- Sc3SeP2 in Immm: r2SCAN near-Fermi-level density of states (DOS, window half-width ≈ 0.2 eV) 0.290 states/eV per atom
- Rb2NaCaF6 in Fm-3m, at 12 gigapascals: HSE06 (remark: doubtful: a missing or small moment may come from starting with too little spin, or none) near-Fermi-level density of states (DOS, window half-width ≈ 0.2 eV) 1.270 states/eV per atom